Computed values

We ran PBEsol on MgZrF6 in Fm-3m and found that its volume is 16 Å³ per atom. When Ca2ZrGeN4 in P2/m (at 4 GPa) is calculated with HISS, the computed band gap is 2.3 eV. We ran optB88-vdW on In4N3As in Pmm2 and found that its formation energy is 0.0 eV per atom. We ran SCAN0 on Li2TiO3 in Cmmm (using the Li2ZrO3 cell parameters) and found that its computed band gap is 4.2 eV.